Simulation summary

Task: estimate the r2SCAN+rVV10 result for C₁₁H₁₆N₂O₃ in P1̄.
Answer: mean C Bader volume 8.0 Å^3, mean H Bader volume 6.2 Å^3, mean O Bader volume 17.9 Å^3 and mean N Bader volume 13.0 Å^3

Task: estimate the r2SCAN meta-GGA result for Y₃Ga₂Sn₃ in Cmcm.
Answer: N(EF) with SOC 0.29 per eV per atom